First-principles data

Formula & Symmetry & System & Theory & Remark & Result \\
\hline
one Ir atom on free-standing monolayer h-BN with a four-atom hole (one N and its three neighbours) whose 6 rim atoms are replaced by O & - & - & RPBE on r2SCAN+rVV10 geometries & the same calculation in r2SCAN+rVV10 missed its lab check & binding energy at the global-minimum site with respect to the free atom, positive if bound -0.03 eV; relative energy of the permeation transition state (reference: isolated atom) 1.12 eV; energy of the lowest-energy site referenced to the adatom on the pristine sheet 0.26 eV; energy of the penetration transition state referenced to the adatom on the pristine sheet 1.35 eV \\
zinc-blende GeSi & F-43m & Mg on Ge's site, ordered model, neutral, 2 unpaired electrons, 1e20 defects/cm³ & HSE06 (partly with r2SCAN force constants) + T-matrix and Boltzmann transport & the same calculation in r2SCAN missed its lab check; leaves out scattering by the defect's spin or reorientation; the change in the bonds probably reaches beyond the atoms calculated; rough, as its electronic state depends on the k-points; the real, disordered material conducts heat much less well & loss of lattice thermal conductivity (LTC) at room temperature 66 %; extra thermal resistivity at room temperature 15 m K/kW \\
CCCHO(a) → CCCO(a) + H(a) on the Ru(10-15) facet & - & - & RPBE//rev-vdW-DF2 & - & reaction barrier measured from the adsorbed reactant 0.46 eV \\
Si3N4 (amorphous, 4.3 NH2 + 4.3 NH per nm²) & - & N atom (in C6H18HfN3; bonded to 2 C and Hf; N-C 1.45 Å, N-Hf 2.07 Å) of the adsorbed product of the step N-H* + Hf(NMe2)4 → N-Hf(NMe2)3* + HNMe2, coverage 0.86 × 10¹⁴ cm⁻² & HSE06 ΔSCF on r2SCAN+rVV10 geometries & not checked against measurements; one small patch, and a learned potential made the glass; the surface is metastable, as it has a lower form; the product may have lower forms & ΔEB(N 1s) vs. N bonded to 2 C and 1 Hf in Hf(NMe2)4(g) -1.11 eV \\
monoclinic ZrO2(-111) hydroxylated to 4.5 bridged OH groups/nm² & - & O atom (in HO2; bonded to O, and to 2 Zr of the surface; accepting an H bond from O) of reacted H2O2 (split into HO2 (on Zr) and H (on O)), coverage 0.75 × 10¹⁴ cm⁻² & r2SCAN+rVV10 & other products may be lower & d(O–O) 1.48 angstrom; length of the shortest bond from oxygen to surface zirconium 2.24 angstrom; longest adsorbate–surface O–Zr bond 2.77 angstrom; H-bond distance as acceptor, measured to the H on the donor O 1.73 angstrom; height z (z = 0 at the top heavy atom of the adsorbate-free surface) -0.1 angstrom \\
undercoordinated Si site (one dangling bond, three bonds to Si) near the interface of a nitrided SiO2 film with its Si(001) substrate & - & distance from interface 1 into the Si: 1.4 Å & HISS & one site in one model; the same calculation in HSE06 failed its lab check & +1/0 trap level above the silicon valence band edge 0.03 eV; 0/-1 trap level above the silicon valence band edge 1.16 eV \\
single Sb-for-Ir substitution 0.3 Å under the mixed Al–Ir termination of IrAl(110) & - & structural relaxation displaces antimony from the site & BEEF-vdW on rescaled rev-vdW-DF2 geometries & the same calculation in rev-vdW-DF2 missed its lab check on pure metals & substitution energy E_sub with SbH3 gas minus 3/2 H2 as the Sb reservoir and solid Ir as the Ir reservoir -0.46 eV; solute segregation energy (zero at the corresponding site 4.4 Å deep, negative where this site is more stable) -3.86 eV \\
post-reaction complex of the ligand exchange TaBr5 + AlCl3 → TaBr4Cl + AlBrCl2 in the gas phase & - & singlet state & r2SCAN-D4//ωB97X-D3(BJ) & not checked against measurements & ΔH_298 with respect to the isolated reactants -90.5 kJ/mol \\
am-InGaZnO4 & - & O atom (bonded to 1 Ga and 2 Zn; 2.77 Å from the defect) at an O vacancy holding two H (charge +2; as one H on metal and a hydroxyl; the missing O was bonded to 3 In and 1 Zn; nearest metals In at 1.8 Å, Zn at 2.0 Å, In at 2.4 Å, In at 2.6 Å and Ga at 3.5 Å) & HSE06 on r2SCAN geometries & such values missed their lab check; a learned potential made the glass; includes a lasting rearrangement of the glass & ¹⁷O C_Q 5.48 MHz \\
amorphous SiO2 (1.4 free OH nm⁻²) & - & one impact of a neutral 15 eV Ar atom, incident along the normal, aimed at a point 0.1 Å from the middle of the widest gap between the top atoms, on a line that passes 0.78 Å from O 3.4 Å below the top and 1.48 Å from Si 3.7 Å below the top, slab at 0 K & r2SCAN molecular dynamics & the total energy wasn't well conserved; one trajectory, not a mean; a learned potential made the glass & largest kinetic energy acquired by a recoiling O atom of the target 4.36 eV; largest kinetic energy acquired by a recoiling Si atom of the target 0.88 eV; largest kinetic energy acquired by a recoiling H atom of the target 0.07 eV \\
a-InZnO (In:Zn = 1:3) & - & O atom (bonded to 1 In and 3 Zn; to 1 In and 4 Zn without the defect; 2.43 Å from the defect) at an O vacancy (charge 0; the missing O was bonded to 2 In and 2 Zn; nearest metals Zn at 1.5 Å, In at 1.9 Å, In at 2.4 Å, Zn at 2.6 Å and Zn at 3.0 Å) & DFT-r2SCAN & such values missed their lab check; a learned potential made the glass; it may ionize in a larger cell; includes a lasting rearrangement of the glass & ¹⁷O C_Q 1.94 MHz; quadrupolar asymmetry parameter ηQ 0.72 \\
charge-compensated Ga-doped tetragonal ZrO2 (P42/nmc) with Ga on 6.25% of cation sites and vacancies on 1.56% of O sites & - & epitaxially strained to the (001) plane of the polar phase at 0% biaxial strain, in its own lowest-energy orientation, single Zr30Ga2O63 SQS & r2SCAN+rVV10 & - & V per cation 33.65 Å3; average in-plane stress (positive = tensile, negative = compressive) 1.1 GPa \\
α-Al2O3 & R-3c & C_Al-H_i associate, charge 0, C3 symmetry, local vibrational mode: the 2nd highest of 4, a bend or wag of H across its bond to C, 2-fold degenerate & DFT-r2SCAN & - & H→D isotope shift of the defect's harmonic vibrational frequency -370.5 cm^-1; harmonic frequency ratio r = ω(H)/ω(D) for deuterium substitution of the defect's hydrogen 1.354 \\
Al(C2H5)F2 adsorbed on Al-terminated RuAl(100) & - & - & r2SCAN+rVV10//rev-vdW-DF2 & the same calculation in rev-vdW-DF2 missed its lab check on binding energies & free energy of adsorption with harmonic vibrational contributions at 200 °C and 10 Pa -1.39 eV; free energy of adsorption with harmonic vibrational contributions at 300 °C and 10 Pa -1.10 eV; free energy of adsorption with harmonic vibrational contributions at 400 °C and 10 Pa -0.82 eV \\
amorphous In-Ga-Zn oxide (In:Ga:Zn = 2:1:1) & - & O atom (bonded to 2 In and 2 Zn; 3.79 Å from the defect) at interstitial H (charge -1; as H on metal; nearest metals In at 1.8 Å, Zn at 1.9 Å, Zn at 1.9 Å, Zn at 2.3 Å and Ga at 3.2 Å) & HSE06 on r2SCAN geometries & such values missed their lab check; a learned potential made the glass; usually not the lowest form at this charge & ¹⁷O C_Q 1.72 MHz \\
SiClCH3(ads) → SiCH3(ads) + Cl(ads) on Si-terminated NbSi2(10-12) & - & - & rev-vdW-DF2 & not checked against measurements & surface reaction energy ΔE, each adsorbate in its own cell -0.88 eV \\
O-deficient monoclinic HfO2 (P21/c) with 3.12% of O sites vacant and uncompensated & - & constrained to polar-phase (001) (ε_biaxial = -2%), own most stable orientation, Hf32O62 per cell & r2SCAN+rVV10 & not checked against measurements & one third of the trace of the static dielectric tensor at fixed strain 16.9; ε⊥ at constant strain (long axis ∥ film normal, twofold axis in the film plane) 14.5; mean optical dielectric constant 5.04; minimum principal value of the static relative permittivity tensor at fixed strain 14.1; median principal value of the static relative permittivity tensor, constant strain 17.8; highest principal static relative permittivity at constant strain 18.6 \\
amorphous Si2N2O (1.7 NH2/nm², 3.4 OH/nm², 3.4 NH/nm²) & - & SnCl4 adsorbed, 1.18 nm² supercell & optB88-vdW//r2SCAN+rVV10 & not checked against measurements; one patch of a glass that a learned potential made; the slab has a lower form & E_ads of the molecule (negative = bound) -1.29 eV \\
hexagonal Re & P63/mmc & glide on (0001) with slip vector 1/3[2-1-10] & PBEsol on r2SCAN geometries & not checked against measurements & γus (normal and lateral relaxation) 732 mJ/m² \\
two-atom system of uncharged Pd and Sb in free space & - & energetically lowest electronic state obtained & scalar-relativistic r2SCAN & - & splitting between the two lowest-energy electron configurations found (R = 0.35 Å) 0.35 eV; splitting between the two lowest-energy electron configurations found (R = 0.4 Å) 0.34 eV; splitting between the two lowest-energy electron configurations found (R = 0.45 Å) 0.92 eV; splitting between the two lowest-energy electron configurations found (R = 0.5 Å) 0.21 eV; splitting between the two lowest-energy electron configurations found (R = 0.7 Å) 0.58 eV; splitting between the two lowest-energy electron configurations found (R = 0.8 Å) 0.89 eV \\
surface reaction Al(CH3CH(CH2)CH3)2F(ads) → Al(CH3CH(CH2)CH3)2(ads) + F(ads) on Al3Ta(110) with Al termination & - & - & r2SCAN+rVV10//rev-vdW-DF2 & this method puts whole depositions too far uphill & surface reaction energy ΔE, each adsorbate in its own cell 0.83 eV \\
conversion of adsorbed NiCl2 and adsorbed SiI3 into adsorbed NiCl and adsorbed SiClI3 on Ni/Si-terminated NiSi(111) & - & - & optB88-vdW//rev-vdW-DF2 & the same calculation in rev-vdW-DF2 missed its lab check; further bonds break past the saddle; the top lies below the separated reactants or products & activation barrier with respect to the separately adsorbed reactants 0.29 eV \\
the reaction CHCCHCC* → CHCCH* + C2* on Mo(110) & - & - & r2SCAN+rVV10//rev-vdW-DF2 & not checked against measurements & surface reaction energy ΔE, each adsorbate in its own cell -0.61 eV \\
gas-phase reaction AlMe2(NHEt) → AlMe2(NH2) + C2H4 & - & - & CCSD(T)//PBE0-D3(BJ) & not checked against measurements & ΔH_rxn at 298 K 58.4 kJ/mol \\